Experiment gives Y2O2S (P-3m1) a density of 4.9 g/cm³ (Tb-activated phosphor). r2SCAN meta-GGA predicts that Y2O2S (P63/mmc) has a crystal density of 4.86 g/cm^3, a ΔE vs. competing phases of 12 meV/atom and an E_coh of 6.88 eV atom⁻¹.
r2SCAN meta-GGA predicts that BaPb3Fe2Nb2O12 (P42nm) has a crystal density of 7.65 g/cm^3, a ΔE vs. competing phases of 28 meV/atom and an E_coh of 5.52 eV atom⁻¹.
r2SCAN meta-GGA predicts that Sr2Rh3Ir2B4 (Fmmm) has a crystal density of 9.59 g/cm^3, a ΔE vs. competing phases of 0 meV/atom, an E_coh of 6.02 eV atom⁻¹ and a density of states at the Fermi energy of 0.34 per eV per atom.
vdW-DF3-opt2 predicts that NaBeN (R3m) has a crystal density of 2.39 g/cm^3 and a ΔE vs. competing phases of 128 meV/atom.
r2SCAN meta-GGA predicts that EuTa2WS6 (P-6) has a crystal density of 7.06 g/cm^3, a ΔE vs. competing phases of -7 meV/atom and an E_coh of 5.79 eV atom⁻¹.
r2SCAN meta-GGA gives pyrochlore dysprosium stannate a crystal density of 8.00 g/cm^3 and a ΔE vs. competing phases of -71 meV/atom.
In the lab, BaTiO3 (P4mm) shows a density of 5.9 g/cm³. DFT (PBEsol) gives rhombohedral BaTiO3 (R3m) a crystal density of 6.10 g/cm^3 and a ΔE vs. competing phases of -44 meV/atom.
In the lab, Zn3As2 (α, tetragonal) shows a density of 5.66 g/cm³. r2SCAN meta-GGA predicts that zinc arsenide (P-421m) has a crystal density of 5.93 g/cm^3 and an E_coh of 2.23 eV atom⁻¹.
r²SCAN+rVV10 gives CsGa5Sb6 (Pnn2) a crystal density of 5.32 g/cm^3, a ΔE vs. competing phases of 22 meV/atom and an E_coh of 2.99 eV atom⁻¹.
r2SCAN meta-GGA gives MgCu2Sn (Fm-3m) a crystal density of 7.06 g/cm^3, a ΔE vs. competing phases of 144 meV/atom, an E_coh of 3.20 eV atom⁻¹ and a density of states at the Fermi energy of 0.23 per eV per atom.
r²SCAN+rVV10 predicts that LaTiSiO4N (Cc) has a crystal density of 4.94 g/cm^3, a ΔE vs. competing phases of 158 meV/atom and an E_coh of 6.75 eV atom⁻¹.
r2SCAN meta-GGA predicts that MgZnSb2 (Pca21) has a crystal density of 5.24 g/cm^3, a ΔE vs. competing phases of 49 meV/atom and an E_coh of 2.28 eV atom⁻¹.
r2SCAN meta-GGA gives ZrSnO4 (Pc) a crystal density of 6.41 g/cm^3 and an E_coh of 6.15 eV atom⁻¹.
In the lab, ThTe2O6 (cubic) shows a density of 5.95 g/cm³ (X-ray density, powder X-ray diffraction). r²SCAN+rVV10 predicts that ThTe2O6 (Pbcn) has a crystal density of 7.42 g/cm^3, a ΔE vs. competing phases of 50 meV/atom and an E_coh of 5.29 eV atom⁻¹.
r2SCAN meta-GGA gives WAl3 (P63/mmc) a crystal density of 7.34 g/cm^3, a ΔE vs. competing phases of 214 meV/atom, an E_coh of 4.67 eV atom⁻¹ and a density of states at the Fermi energy of 0.69 per eV per atom.
r²SCAN+rVV10 gives ThRhPd2 (Cmcm) (nonmagnetic calculation) a crystal density of 12.74 g/cm^3, an E_coh of 6.09 eV atom⁻¹ and a density of states at the Fermi energy of 0.304 per eV per atom.
r2SCAN meta-GGA gives Fe2CoNi (Pmmm) a crystal density of 8.32 g/cm^3, a ΔE vs. competing phases of 75 meV/atom, an E_coh of 4.77 eV atom⁻¹ and a density of states at the Fermi energy of 0.88 per eV per atom.
r2SCAN meta-GGA gives GeSi (P21) a crystal density of 3.92 g/cm^3, a ΔE vs. competing phases of 8 meV/atom and an E_coh of 4.26 eV atom⁻¹.
r2SCAN meta-GGA predicts that Sn19Ge4 (I-43m) has a crystal density of 5.13 g/cm^3, a ΔE vs. competing phases of 99 meV/atom and an E_coh of 3.27 eV atom⁻¹.
r2SCAN meta-GGA predicts that RbHgZnF6 (F-43m) has a crystal density of 5.32 g/cm^3, a ΔE vs. competing phases of 40 meV/atom, an E_coh of 2.99 eV atom⁻¹ and a density of states at the Fermi energy of 0.28 per eV per atom.
r2SCAN meta-GGA predicts that Nb2GaN (P63/mmc) has a crystal density of 8.00 g/cm^3, an E_coh of 5.81 eV atom⁻¹ and a density of states at the Fermi energy of 0.366 per eV per atom.
r2SCAN meta-GGA predicts that Ca3MgPd2Ag (Cmcm) has a crystal density of 4.61 g/cm^3, a ΔE vs. competing phases of 14 meV/atom, an E_coh of 3.26 eV atom⁻¹ and a density of states at the Fermi energy of 0.48 per eV per atom.
vdW-DF3-opt2 predicts that Li6GeSbSeS (I4mm) has a crystal density of 3.28 g/cm^3, a ΔE vs. competing phases of 110 meV/atom and a density of states at the Fermi energy of 0.16 per eV per atom.
r²SCAN+rVV10 gives MgHgTe2 (I-42d) a crystal density of 5.86 g/cm^3, a ΔE vs. competing phases of 15 meV/atom and an E_coh of 2.47 eV atom⁻¹.